{"compound": "CHCH(O)CHC* → CCHCH(C)O* + H* on Ru(0001)", "method": "optB88-vdW//rev-vdW-DF2", "remark": "not checked against measurements", "reaction energy with each species adsorbed separately [eV]": -0.22}
{"compound": "bare Mo(110) surface", "system": "reaction [C6H5N]H* + SiH3(NiPr2) → [C6H5N]SiH3* + HNiPr2 (SiH3(NiPr2) = (diisopropylamino)silane) at a full inhibitor layer of aniline (bound by aniline → C6H6N* + ½ H2; 2.6 per nm²), A = 1.54 nm² per cell", "method": "r2SCAN+rVV10", "remark": "not checked against measurements", "reaction energy with the products still adsorbed, referenced to the separated reactants [eV]": -0.49, "ΔE_r for non-interacting reactants going to non-interacting products [eV]": 0.12}